Simulation summary

When PtMgSi (Pnma) is calculated with DFT (r2SCAN), the interband ε2 (0.5 eV) is 28, the interband ε2 (0.75 eV) is 28, the interband ε2 (1 eV) is 28, the interband ε2 (1.25 eV) is 26, the interband ε2 (1.5 eV) is 25 and the interband ε2 (2 eV) is 18. We ran r2SCAN+rVV10 on IrRb2Br2Cl4 (I4/mmm) and found that its interband ε2 (0.5 eV) is 0.23, its interband ε2 (0.75 eV) is 0.03, its interband ε2 (1 eV) is 0.39, its interband ε2 (1.25 eV) is 0.83, its interband ε2 (1.5 eV) is 0.69 and its interband ε2 (2 eV) is 0.42. We ran DFT (r2SCAN) on PtSrGe (I41md) and found that its interband ε2 (3 eV) is 6.8 and its interband ε2 (5 eV) is 5.2. We ran DFT (r2SCAN) on Sn4Ni4Sc3 (Immm) and found that its interband ε2 (3 eV) is 14 and its interband ε2 (5 eV) is 8.6. We ran r2SCAN+rVV10 on AgCu2Se2 (P-3m1) and found that its interband ε2 (0.5 eV) is 27, its interband ε2 (0.75 eV) is 14, its interband ε2 (1 eV) is 5.9, its interband ε2 (1.25 eV) is 4.4, its interband ε2 (1.5 eV) is 2.6 and its interband ε2 (2 eV) is 0.17. We ran DFT (r2SCAN) on InPt9Zr2 (P4/mmm) and found that its interband ε2 (3 eV) is 24 and its interband ε2 (5 eV) is 8.8. We ran DFT (r2SCAN) on Hf4NbN5 (I4/m) and found that its interband ε2 (0.5 eV) is 22, its interband ε2 (0.75 eV) is 35, its interband ε2 (1 eV) is 26, its interband ε2 (1.25 eV) is 72, its interband ε2 (1.5 eV) is 35 and its interband ε2 (2 eV) is 9.8. We ran DFT (r2SCAN) on GaIr2Mg3 (Fd-3m) and found that its interband ε2 (3 eV) is 15 and its interband ε2 (5 eV) is 7.7. When Rh2Y5Te (I4/mcm) is calculated with DFT (r2SCAN), the interband ε2 (0.5 eV) is 51, the interband ε2 (0.75 eV) is 47, the interband ε2 (1 eV) is 34, the interband ε2 (1.25 eV) is 23, the interband ε2 (1.5 eV) is 22 and the interband ε2 (2 eV) is 15. When PrNi4B (P6/mmm) is calculated with DFT (r2SCAN), the interband ε2 (3 eV) is 13 and the interband ε2 (5 eV) is 6.1. When PtPd2P (Pnma) is calculated with DFT (r2SCAN), the interband ε2 (3 eV) is 13 and the interband ε2 (5 eV) is 6.9. We ran r2SCAN+rVV10 on AsTeSe4 (C2/m) and found that its interband ε2 (0.5 eV) is 3.9, its interband ε2 (0.75 eV) is 1.9, its interband ε2 (1 eV) is 6.1, its interband ε2 (1.25 eV) is 4.8, its interband ε2 (1.5 eV) is 2.8 and its interband ε2 (2 eV) is 11. When IrNi2Sr (R3m) is calculated with DFT (r2SCAN), the interband ε2 (3 eV) is 11 and the interband ε2 (5 eV) is 5.4. We ran DFT (r2SCAN) on Sc2Y2Ge2O (I4/mmm) and found that its interband ε2 (0.5 eV) is 36, its interband ε2 (0.75 eV) is 22, its interband ε2 (1 eV) is 15, its interband ε2 (1.25 eV) is 12, its interband ε2 (1.5 eV) is 13 and its interband ε2 (2 eV) is 14. When Al8Ga2Pd (C2/m) is calculated with DFT (r2SCAN), the interband ε2 (0.5 eV) is 243, the interband ε2 (0.75 eV) is 140, the interband ε2 (1 eV) is 74, the interband ε2 (1.25 eV) is 48, the interband ε2 (1.5 eV) is 36 and the interband ε2 (2 eV) is 29. We ran r2SCAN+rVV10 on AgSb2Te3 (Immm) and found that its interband ε2 (3 eV) is 7.9 and its interband ε2 (5 eV) is 2.8.